Pm2Zn6Si3 (P-62m) by r²SCAN (remark: 4f moments left out) -> magnetization M 0.00 μ_B/atom
Sr2PbF6 (P-3m1) by r²SCAN -> magnetization M 0.00 μ_B/atom